DFT results

## low-cristobalite SiO2(101) (single-silanol coverage: 4.9 nm⁻²), band of the bend of CH bonded to two C and Ru (the 5th highest in wavenumber of 6 such; 2 modes per cell) at the reacting site after the step O-H* + RuCpEt(CO)2 → O-Ru(C5H5)(CO)2* + C2H6, 1.6 nm² cell
rev-vdW-DF2 results
remark: not checked against measurements; the product may have lower forms
out-of-plane IR intensity per cell: 4.9 km/mol

## breaking of the Hf-O bond in a cluster model of HfO2, Hf(OH)F2-OHf(OH)3, on reaction with HCl in the aqueous phase, 3 further explicit waters, etchant at 1 mol/L, its parts already together, a path on which the metal first binds the new group
ωB97M-V/C-PCM//B3LYP-D4 results
remark: this method missed its lab check; the metal has fewer neighbors than in many solids, so may react far more easily than its film; the metal may hold too few waters; ωB97M-V's barriers on metals are below measured ones; forms with a further bridge, which can be much lower, were left out
Gibbs energy of activation at 25 °C taken as the largest increase from the reactants or any preceding minimum: 75.0 kJ mol⁻¹
log10 of the per-bond transition state theory rate in s⁻¹ at 25 °C with 1 M preformed etchant complex: -0.3

## amorphous gallium zinc oxide with an atomic Ga:Zn ratio of 2:1, O atom (bonded to 2 Ga and 1 Zn; to 3 Ga and 1 Zn without the defect; 2.32 Å from the defect) at an O vacancy holding one H (charge -1; as H on metal; the missing O was bonded to 3 Ga; nearest metals Ga at 1.2 Å, Ga at 1.8 Å, Ga at 2.8 Å, Ga at 2.9 Å and Zn at 3.5 Å)
HSE06 on r2SCAN geometries results
remark: such values missed their lab check; a learned potential made the glass; metals trap two of the electrons
¹⁷O NMR quadrupolar coupling parameter C_Q: 4.92 MHz

## splitting of surface-bound SiH3N(CH3)2 into adsorbed SiH2N(CH3)2 and one hydrogen adatom on the silicon-terminated (110) face of Mo3Si precovered with 16.3 oxygen atoms per square nanometer, 1.35 nm² cell
harmonic transition-state theory on RPBE//rev-vdW-DF2 results
remark: the surface itself rearranges; the layer rearranges into a lower form than its reference; it may split as it lands; counts from the reactant's rearranged layer; the top may be too high, as its layer is in a higher form than the reactant's; the search may have missed a lower arrangement of the layer; may include a further rebuilding of the surface; may be too fast, as any rise to the separated fragments isn't counted
200 °C forward rate constant, log10(k/s⁻¹): -1.2
300 °C forward rate constant, log10(k/s⁻¹): 1.3
400 °C forward rate constant, log10(k/s⁻¹): 3.1

## bimolecular surface reaction of WCl6 and BH2 adsorbates to WCl5 and BH2Cl adsorbates on the (110) face of tungsten
rev-vdW-DF2 results
remark: this method puts whole depositions too far uphill
reaction energy at infinite separation of the adsorbed species: -3.15 eV

## AlSb (F-43m) with a substitutional cadmium concentration of 1.1×10²¹ cm⁻³ (6.25% of the aluminum sublattice), periodic array of neutral dopants, at the undoped r2SCAN+rVV10 lattice, no spin-orbit coupling
HSE06 on r2SCAN geometries results
remark: not checked against measurements
Ec(L) − E_CBM in the undoped host: 0.191 eV
doping-induced shift of the L valley relative to the conduction band edge: 0.027 eV
energy separation of the Γ valley from the lowest conduction band minimum in the undoped crystal: 0.524 eV
doping-induced change in the conduction valley offset EΓ − Ec: 0.028 eV

## activated complex of the gas-phase reaction in which SiH2Cl2 silylates VOCl3 to yield VO(SiHCl2)Cl2 and HCl, singlet path
ωB97X-D3(BJ) results
breaking vanadium–chlorine bond distance: 2.43 Å
Mayer bond order (MBO) of the V–Cl bond being broken: 0.62
breaking hydrogen–silicon bond distance: 1.98 Å
Mayer bond order (MBO) of the H–Si bond being broken: 0.13
r(V–Si) for the bond being formed: 2.61 Å
Mayer bond order of the forming V-Si bond: 0.70

## SnO2 glass, reaction Sn-O + HCl → Sn-Cl + H-O of one molecule with one Sn-O bond, at one 2.07 Å bond picked as typical, with the attacked Sn bonded to 5 O, and the leaving O to 3 Sn at angles of 113° and 128° to the bond
PBE0-D3(BJ) on r2SCAN+rVV10 geometries results
remark: a learned potential made the glass
calculated Eg(Γ) before the molecule arrives: 2.87 eV